First-principles data

r²SCAN gives hexagonal SiC (4H, P6₃mc) containing 7.6×10²⁰ Be atoms/cm³ in place of 1.56% of the C atoms (neutral dopant in a periodic supercell, quasi-cubic site with 4 Si neighbors, undoped r2SCAN lattice parameters, 3m site symmetry, without SOC) (remark: not checked against measurements; another form is close in energy, and other methods may prefer it; the valence band edge is ill-defined) a computed average majority-spin Be p-level energy in the gap above the valence-band edge of 0.62 eV, a computed bottom of the majority-spin beryllium p level in the gap above the valence band edge of 0.51 eV, a computed top of the majority-spin Be p level in the gap above the valence band edge of 0.73 eV, an occupancy f of the majority-spin gap level with Be p character of 100 % and a Be weight of the majority-spin Be p gap level of 27 %.